{"compound": "Ba2CuAuO4", "space_group": "P4/mmm", "system": "-3% biaxial strain in the (100) plane, other dimensions held", "method": "r2SCAN", "DOS within ~0.2 eV of E_F [states/eV per atom]": 0.436, "spin polarization near E_F [%]": -49.21, "largest local spin magnetic moment μ_spin [μ_B]": 0.144, "avg. in-plane stress (+ = tension) [GPa]": -6.265}
{"compound": "SrNi2Si2", "space_group": "No. 139", "system": "-2.4% biaxial strain parallel to (001)", "method": "HSE06", "DOS within ~0.2 eV of E_F [states/eV per atom]": 0.430, "energy difference ΔE with respect to the unstrained lattice [meV/atom]": 11.36, "avg. in-plane stress (+ = tension) [GPa]": -3.552}
{"compound": "BaIn4Ge2Si", "space_group": "No. 123", "system": "in the BaMg4Ge2Si lattice", "method": "SG4", "DOS within ~0.2 eV of E_F [states/eV per atom]": 0.535}
{"compound": "LaPt2As2", "space_group": "No. 139", "method": "AM05", "DOS within ~0.2 eV of E_F [states/eV per atom]": 0.466}
{"compound": "HfNi2Si2", "space_group": "No. 139", "system": "P = 20 GPa", "method": "PBEsol", "DOS within ~0.2 eV of E_F [states/eV per atom]": 0.530}
{"compound": "rock-salt TiC", "system": "-1% [111] uniaxial strain", "method": "TM", "DOS within ~0.2 eV of E_F [states/eV per atom]": 0.144, "energy difference ΔE with respect to the unstrained lattice [meV/atom]": 1.305, "applied uniaxial stress (σ > 0 for tension) [GPa]": -3.714}
{"compound": "CaIrCoSi2", "space_group": "I-4m2", "method": "LDA", "DOS within ~0.2 eV of E_F [states/eV per atom]": 0.341}
{"compound": "Sc2HfZnN", "space_group": "P4/mmm", "system": "on the lattice of Sc2TiZnN", "method": "LDA", "DOS within ~0.2 eV of E_F [states/eV per atom]": 0.400}
{"compound": "Pt3Au2Cu", "space_group": "No. 164", "system": "-0.5% [1-100] uniaxial strain", "method": "LDA", "DOS within ~0.2 eV of E_F [states/eV per atom]": 0.554}
{"compound": "AgAu2In", "space_group": "No. 123", "method": "MGGAC", "DOS within ~0.2 eV of E_F [states/eV per atom]": 0.244, "Fermi velocity averaged over the Fermi surface [10⁵ m/s]": 13.04}
{"compound": "Rh2Al3", "space_group": "P-3m1", "system": "on the lattice of Pt2Al3", "method": "LDA", "DOS within ~0.2 eV of E_F [states/eV per atom]": 0.591}
{"compound": "TiNb", "space_group": "No. 221", "method": "PBEsol", "DOS within ~0.2 eV of E_F [states/eV per atom]": 1.914, "Fermi velocity averaged over the Fermi surface [10⁵ m/s]": 3.946, "shear modulus (VRH average) [GPa]": 5.95, "Young's modulus (Voigt–Reuss–Hill average) [GPa]": 17.61, "c11 [GPa]": 170.3, "c12 [GPa]": 133.5, "experiment": "Ti0.5Nb0.5 (alloy, Im-3m): Young's modulus 85 GPa (polycrystal, annealed 800 °C and water quenched)"}
{"compound": "FeNi2MgN", "space_group": "P4/mmm", "method": "PBEsol+SOC", "DOS within ~0.2 eV of E_F [states/eV per atom]": 1.049, "largest local spin magnetic moment μ_spin [μ_B]": 1.766, "maximum absolute m_orb over all atomic sites [μ_B]": 0.096}
{"compound": "MgY2In", "space_group": "No. 225", "method": "SCAN", "DOS within ~0.2 eV of E_F [states/eV per atom]": 0.695, "Fermi velocity averaged over the Fermi surface [10⁵ m/s]": 3.164}
{"compound": "AgInSe", "space_group": "Cmcm", "system": "on the lattice of KInSe", "method": "HSE06", "DOS within ~0.2 eV of E_F [states/eV per atom]": 0.173}
{"compound": "FeAs2", "space_group": "No. 140", "method": "PBEsol", "DOS within ~0.2 eV of E_F [states/eV per atom]": 0.623}